Simulation summary

Mg₂MnNi₃ [P6₃/mmc]
functional: r2SCAN
Vzz at the Mg nucleus: -0.17 ×10²¹ V/m²
η of the EFG at Mg: 0.00
absolute value of the nuclear quadrupole coupling constant of magnesium: 0.805 MHz
max. NQR freq. (Mg): 0.242 MHz
Vzz at the Mn nucleus: -5.63 ×10²¹ V/m²
η of the EFG at Mn: 0.00